crystal; case; method; remark; result
N₂H₄ on θ-TaN(0001), clean Ta-terminated slab; coverage 1.12 per nm², reacted: split into 2 × NH2 (on Ta), 1 N-N bond opened; RPBE; "the same calculation in r2SCAN+rVV10 missed its lab check; the surface is metastable, as it has a lower form; other products may be lower"; reactive adsorption energy relative to the gas-phase molecule (negative = exothermic) -4.51 eV
(-111)-oriented monoclinic ZrO₂ after surface hydroxylation (4.5 × 10¹⁴ OH/cm² in bridging sites); "surface Zr atom (bonded to 7 O; 1.2 Å below the surface's top heavy atom; one of 3 alike)"; r2SCAN ΔSCF on r2SCAN+rVV10 geometries; "its lab check passed, but had no case like this; less sure for a transition metal in a compound"; "Zr 3d5/2 relative binding energy (substrate line set to zero) 0.45 eV; Zr 3d5/2 BE shift from the substrate line (initial-state part only) 0.38 eV; final-state contribution to the Zr 3d5/2 core-level shift relative to the substrate peak 0.07 eV"